Calculated properties

Li2CuGe in F-43m, (110) surface, 8.5 Å film
functional: PBE
vacuum work function: 3.94 eV

MnCoAs in Pmm2, (100) surface, 8.8 Å film
functional: LDA
vacuum work function: 4.20 eV